At the DD-PBE0 on HSE06 geometries level, vanadium (V, which isn't a vacancy) on Sn's site in rutile SnO2 (space group P42/mnm) (charge 0, spin 1/2, about D2h symmetry, nucleus: Sn with 6 O at 2.06 to 2.08 Å, 3.7 Å from the atom with the most spin, mean of 4 alike) shows an atomic spin population (Voronoi partitioning) of 0.002 electrons. According to DD-PBE0 on HSE06 geometries, a Cl–Sr defect pair (Cl_{O}–Sr_{Zr}) in m-ZrO2 (charge -2, spin 1/2, on the O site with 3 Zr at a mean 2.09 Å, about C1 symmetry, nucleus: Zr with 6 O at 2.03 to 2.30 Å and 1 Cl at 2.49 Å, with the most spin) has an atomic spin population (Voronoi partitioning) of 0.388 electrons. At the DD-PBE0 on HSE06 geometries level, Si on As's site next to Si on As's site in zinc-blende GaAs (space group F-43m) (charge -1, spin 1/2, about C2v symmetry, nucleus: Si with 4 Ga at 2.38 to 2.44 Å, part of the defect and with the most spin, mean of 2 alike) (remark: probably depends on the cell's size) shows an atomic spin population (Voronoi partitioning) of 0.118 electrons. At the HSE06 level, a Mg–W defect pair (Mg_{Hf}–W_{Hf}) in monoclinic HfO2 (space group P21/c, No. 14) (charge -2, spin 1, about C1 symmetry, nucleus: Hf with 7 O at 2.06 to 2.25 Å, 3.41 Å from the atom with the most spin) shows an atomic spin population (Voronoi partitioning) of 0.004 electrons and a d-orbital spin population in the atom's PAW sphere of 0.003 electrons.